First-principles data

With r2SCAN, we obtain for Cd2InSn in P4/mmm a density of 7.78 g/cm3, an energy above the convex hull of competing phases of 91 meV per atom, an atomisation energy per atom of 1.86 eV per atom and a density of states at the Fermi energy of 0.35 per eV per atom.